{"formula": "Mo (molybdenum)", "sg": "Im-3m, No. 229", "case": "nitrogen atoms inserted at random interstitial positions, c = 12.0/100 per lattice site", "xc": "DFT-PBEsol", "r.m.s. atomic displacement √⟨u²⟩ relative to the lattice sites [Å]": 0.22, "largest principal strain against the perfect crystal at equal volume (in any cell, uncertain by up to 2 points) [%]": 2.0, "mean coordination number (CN) of an interstitial with Mo atoms": 6}
{"formula": "Ta (tantalum metal)", "sg": "Im-3m, No. 229", "case": "aluminum atoms randomly occupying tantalum lattice sites, c = 3.0/100 per lattice site", "xc": "DFT-PBEsol", "r.m.s. atomic displacement √⟨u²⟩ relative to the lattice sites [Å]": 0.02, "largest principal strain against the perfect crystal at equal volume (in any cell, uncertain by up to 2 points) [%]": 0.2}
{"formula": "RuAl (ruthenium aluminide)", "sg": "Pm-3m, No. 221", "case": "aluminum atoms randomly occupying ruthenium lattice sites, Ru-site fraction 12%, overall site fraction 6.1/100", "xc": "DFT-PBEsol", "r.m.s. atomic displacement √⟨u²⟩ relative to the lattice sites [Å]": 0.13, "largest principal strain against the perfect crystal at equal volume (in any cell, uncertain by up to 2 points) [%]": 0.7}
{"formula": "Al3Ti (titanium trialuminide)", "sg": "I4/mmm, No. 139", "case": "random distribution of aluminum vacancies, D0₂₂-type, defect concentration 16% on the aluminum sublattice, 12.0 per 100 sites overall", "xc": "DFT-PBEsol", "remark": "the lattice partly rebuilt itself on relaxing; a cell changed shape, which a film might not allow; not fully relaxed", "r.m.s. atomic displacement √⟨u²⟩ relative to the lattice sites [Å]": 0.64, "largest principal strain against the perfect crystal at equal volume (in any cell, uncertain by up to 2 points) [%]": 7.9}
{"formula": "NiSi", "sg": "Pnma", "case": "randomly placed C atoms on Si sites, 12.0 per 100 lattice sites, or 24% of the Si sites", "xc": "DFT-PBEsol", "remark": "many defects may have changed form on relaxing; not fully relaxed", "r.m.s. atomic displacement √⟨u²⟩ relative to the lattice sites [Å]": 0.32, "largest principal strain against the perfect crystal at equal volume (in any cell, uncertain by up to 2 points) [%]": 2.3}
{"formula": "Al3Zr (zirconium trialuminide)", "sg": "Pm-3m, No. 221", "case": "random distribution of aluminum vacancies, Al-site fraction 8%, overall site fraction 5.8/100", "xc": "DFT-PBEsol", "r.m.s. atomic displacement √⟨u²⟩ relative to the lattice sites [Å]": 0.05, "largest principal strain against the perfect crystal at equal volume (in any cell, uncertain by up to 2 points) [%]": 0.2}
{"formula": "TiSi2 (titanium disilicide)", "sg": "Fddd, No. 70", "case": "titanium atoms randomly occupying silicon lattice sites, Si-site fraction 9%, overall site fraction 6.2/100", "xc": "DFT-PBEsol", "r.m.s. atomic displacement √⟨u²⟩ relative to the lattice sites [Å]": 0.10, "largest principal strain against the perfect crystal at equal volume (in any cell, uncertain by up to 2 points) [%]": 1.4}
{"formula": "HfN (hafnium mononitride)", "sg": "Fm-3m, No. 225", "case": "aluminum atoms randomly occupying hafnium lattice sites, Hf-site fraction 6%, overall site fraction 2.9/100", "xc": "DFT-PBEsol", "r.m.s. atomic displacement √⟨u²⟩ relative to the lattice sites [Å]": 0.05, "largest principal strain against the perfect crystal at equal volume (in any cell, uncertain by up to 2 points) [%]": 0.2}
{"formula": "Mo2N", "sg": "I41/amd", "case": "randomly placed Cl atoms on N sites, 12.0 per 100 lattice sites, or 36% of the N sites", "xc": "DFT-PBEsol", "remark": "the perfect host distorts too; even the perfect host changes shape in PBEsol, so it may not keep this structure; the lattice partly rebuilt itself on relaxing; a cell changed shape, which a film might not allow; not fully relaxed", "r.m.s. atomic displacement √⟨u²⟩ relative to the lattice sites [Å]": 0.63, "largest principal strain against the perfect crystal at equal volume (in any cell, uncertain by up to 2 points) [%]": 10.7}
{"formula": "Al3Li", "sg": "Pm-3m, No. 221", "case": "lithium atoms randomly occupying aluminum lattice sites, Al-site fraction 8%, overall site fraction 5.8/100", "xc": "DFT-PBEsol", "r.m.s. atomic displacement √⟨u²⟩ relative to the lattice sites [Å]": 0.03, "largest principal strain against the perfect crystal at equal volume (in any cell, uncertain by up to 2 points) [%]": 0.3}
{"formula": "TiN (titanium mononitride)", "sg": "Fm-3m, No. 225", "case": "random distribution of titanium vacancies, Ti-site fraction 24%, overall site fraction 12.0/100", "xc": "DFT-PBEsol", "r.m.s. atomic displacement √⟨u²⟩ relative to the lattice sites [Å]": 0.18, "largest principal strain against the perfect crystal at equal volume (in any cell, uncertain by up to 2 points) [%]": 0.9}
{"formula": "Ru2Al3", "sg": "I4/mmm, No. 139", "case": "random distribution of ruthenium vacancies, Ru-site fraction 8%, overall site fraction 3.0/100", "xc": "DFT-PBEsol", "r.m.s. atomic displacement √⟨u²⟩ relative to the lattice sites [Å]": 0.06, "largest principal strain against the perfect crystal at equal volume (in any cell, uncertain by up to 2 points) [%]": 0.9}
{"formula": "Ir (iridium)", "sg": "Fm-3m, No. 225", "case": "carbon atoms inserted at random interstitial positions, c = 2.9/100 per lattice site", "xc": "DFT-PBEsol", "r.m.s. atomic displacement √⟨u²⟩ relative to the lattice sites [Å]": 0.05, "largest principal strain against the perfect crystal at equal volume (in any cell, uncertain by up to 2 points) [%]": 0.1, "mean coordination number (CN) of an interstitial with Ir atoms": 6}
{"formula": "CuAl2 (copper dialuminide)", "sg": "I4/mcm, No. 140", "case": "atomic site-swapping disorder, S_LRO = -0.01, versus 1 for the ordered crystal and 0 for random site occupancy", "xc": "DFT-PBEsol", "remark": "the lattice partly rebuilt itself on relaxing; a cell changed shape, which a film might not allow", "r.m.s. atomic displacement √⟨u²⟩ relative to the lattice sites [Å]": 1.09, "largest principal strain against the perfect crystal at equal volume (in any cell, uncertain by up to 2 points) [%]": 7.6}
{"formula": "NiAl (nickel monoaluminide)", "sg": "Pm-3m, No. 221", "case": "nitrogen atoms inserted at random interstitial positions, c = 6.1/100 per lattice site", "xc": "DFT-PBEsol", "r.m.s. atomic displacement √⟨u²⟩ relative to the lattice sites [Å]": 0.19, "largest principal strain against the perfect crystal at equal volume (in any cell, uncertain by up to 2 points) [%]": 1.9, "mean coordination number (CN) of an interstitial with Al atoms": 3.8, "mean coordination number (CN) of an interstitial with Ni atoms": 2}
{"formula": "TaN (tantalum mononitride)", "sg": "P-6m2, No. 187", "case": "hydrogen atoms randomly occupying nitrogen lattice sites, N-site fraction 12%, overall site fraction 5.9/100", "xc": "DFT-PBEsol", "r.m.s. atomic displacement √⟨u²⟩ relative to the lattice sites [Å]": 0.16, "largest principal strain against the perfect crystal at equal volume (in any cell, uncertain by up to 2 points) [%]": 0.3}